{"compound": "hexagonal Be3Ni", "space_group": "P6_3/mmc", "method": "r2SCAN meta-GGA", "magnetic moment per atom [μB/atom]": 0.00}
{"compound": "monoclinic aluminium selenide (Al2Se3)", "space_group": "Cc", "method": "HSEsol", "theoretical energy band gap [eV]": 2.90, "experimental value": "band gap = 3.1 eV (α, monoclinic)"}